Q: What does DFT-r2SCAN give for CaCrTaO$_5$ [No. 15]?
A: The theoretical k-mesh bandgap (can be wider than the actual bandgap, values under 0.1 eV given as 0) is 0.58 eV.

Q: What does PBE+U give for Na$_2$CuMnF$_6$ [No. 99]?
A: The theoretical k-mesh bandgap (can be wider than the actual bandgap, values under 0.1 eV given as 0) is 0.00 eV.

Q: What does DFT-PBE give for NdFeP$_3$ [No. 57] (remark: 4f levels left out)?
A: The theoretical k-mesh bandgap (can be wider than the actual bandgap, values under 0.1 eV given as 0) is 0.00 eV.

Task: estimate the DFT-r2SCAN result for CoBi$_2$O$_6$ [No. 1].
Answer: theoretical k-mesh bandgap (can be wider than the actual bandgap, values under 0.1 eV given as 0) 0.00 eV

Task: estimate the PBE+U result for NaZnVO$_4$ [No. 63].
Answer: theoretical k-mesh bandgap (can be wider than the actual bandgap, values under 0.1 eV given as 0) 3.20 eV

Q: What does PBE+U give for Fe$_3$V$_2$O$_8$ [No. 64]?
A: The theoretical k-mesh bandgap (can be wider than the actual bandgap, values under 0.1 eV given as 0) is 2.06 eV.

Task: estimate the DFT-r2SCAN result for SrMnC$_2$O$_6$ [No. 166].
Answer: theoretical k-mesh bandgap (can be wider than the actual bandgap, values under 0.1 eV given as 0) 3.30 eV

Q: What does PBE+U give for Ag$_4$CrFe$_3$O$_8$ [No. 12]?
A: The theoretical k-mesh bandgap (can be wider than the actual bandgap, values under 0.1 eV given as 0) is 0.52 eV.

Q: What does DFT-PBE give for Co$_3$CAs [No. 63]?
A: The theoretical k-mesh bandgap (can be wider than the actual bandgap, values under 0.1 eV given as 0) is 0.00 eV.

Task: estimate the DFT-r2SCAN result for InCu$_2$VF$_7$ [No. 74].
Answer: theoretical k-mesh bandgap (can be wider than the actual bandgap, values under 0.1 eV given as 0) 0.00 eV

Q: What does DFT-PBE give for Tm$_2$Cr$_3$Ir$_9$As$_7$ [No. 174] (remark: 4f levels left out)?
A: The theoretical k-mesh bandgap (can be wider than the actual bandgap, values under 0.1 eV given as 0) is 0.00 eV.

Task: estimate the DFT-PBE result for Hf$_5$CrSb$_9$ [No. 85].
Answer: theoretical k-mesh bandgap (can be wider than the actual bandgap, values under 0.1 eV given as 0) 0.00 eV

Q: What does DFT-r2SCAN give for Na$_3$Fe$_3$TeO$_8$ [No. 12]?
A: The theoretical k-mesh bandgap (can be wider than the actual bandgap, values under 0.1 eV given as 0) is 0.00 eV.

Q: What does PBE+U give for Li$_2$Gd$_2$Si$_3$ [No. 63]?
A: The theoretical k-mesh bandgap (can be wider than the actual bandgap, values under 0.1 eV given as 0) is 0.00 eV.

Task: estimate the PBE+U result for Gd3WB7 [Cmcm].
Answer: theoretical k-mesh bandgap (can be wider than the actual bandgap, values under 0.1 eV given as 0) 0.00 eV

Task: estimate the PBE+U result for Ag$_2$CoVO$_4$ [No. 13].
Answer: theoretical k-mesh bandgap (can be wider than the actual bandgap, values under 0.1 eV given as 0) 0.61 eV

Q: What does DFT-PBE give for Ca$_2$Cr$_6$P$_5$ [No. 139]?
A: The theoretical k-mesh bandgap (can be wider than the actual bandgap, values under 0.1 eV given as 0) is 0.00 eV.

Q: What does PBE+U give for SrMnSiO$_4$ [No. 19]?
A: The theoretical k-mesh bandgap (can be wider than the actual bandgap, values under 0.1 eV given as 0) is 3.11 eV.

Q: What does PBE+U give for Na$_2$Fe$_2$C$_2$O$_7$ [No. 163]?
A: The theoretical k-mesh bandgap (can be wider than the actual bandgap, values under 0.1 eV given as 0) is 0.36 eV.

Q: What does PBE+U give for Na$_2$V$_3$SeO$_8$ [No. 166]?
A: The theoretical k-mesh bandgap (can be wider than the actual bandgap, values under 0.1 eV given as 0) is 0.58 eV.

Task: estimate the PBE+U result for BaAgMnF$_6$ [No. 9].
Answer: theoretical k-mesh bandgap (can be wider than the actual bandgap, values under 0.1 eV given as 0) 1.08 eV

Task: estimate the DFT-r2SCAN result for CsRbVF$_5$ [No. 63].
Answer: theoretical k-mesh bandgap (can be wider than the actual bandgap, values under 0.1 eV given as 0) 1.16 eV

Q: What does DFT-r2SCAN give for Au$_2$CoSiO$_4$ [No. 7]?
A: The theoretical k-mesh bandgap (can be wider than the actual bandgap, values under 0.1 eV given as 0) is 1.71 eV.

Q: What does DFT-r2SCAN give for LiInMn4O10 [Pm]?
A: The theoretical k-mesh bandgap (can be wider than the actual bandgap, values under 0.1 eV given as 0) is 0.14 eV.

Task: estimate the DFT-PBE result for Tm2Cu9Mn3P7 [Pm] (remark: 4f levels left out).
Answer: theoretical k-mesh bandgap (can be wider than the actual bandgap, values under 0.1 eV given as 0) 0.00 eV

Task: estimate the DFT-PBE result for W$_2$Co$_3$P [No. 194].
Answer: theoretical k-mesh bandgap (can be wider than the actual bandgap, values under 0.1 eV given as 0) 0.00 eV

Q: What does PBE+U give for Eu$_3$Ga$_4$Si$_6$ [No. 164]?
A: The theoretical k-mesh bandgap (can be wider than the actual bandgap, values under 0.1 eV given as 0) is 0.00 eV.

Task: estimate the DFT-r2SCAN result for Li$_3$MnF$_7$ [No. 160].
Answer: theoretical k-mesh bandgap (can be wider than the actual bandgap, values under 0.1 eV given as 0) 2.32 eV

Q: What does PBE+U give for EuPdCd [No. 62]?
A: The theoretical k-mesh bandgap (can be wider than the actual bandgap, values under 0.1 eV given as 0) is 0.00 eV.

Task: estimate the DFT-PBE result for TbNiSn [No. 62] (remark: 4f levels left out).
Answer: theoretical k-mesh bandgap (can be wider than the actual bandgap, values under 0.1 eV given as 0) 0.00 eV

Task: estimate the DFT-PBE result for TbMn$_4$Co$_5$Ge$_4$ [No. 140] (remark: 4f levels left out).
Answer: theoretical k-mesh bandgap (can be wider than the actual bandgap, values under 0.1 eV given as 0) 0.00 eV

Q: What does PBE+U give for Rb$_2$K$_2$Mn$_2$O$_5$ [No. 14]?
A: The theoretical k-mesh bandgap (can be wider than the actual bandgap, values under 0.1 eV given as 0) is 0.13 eV.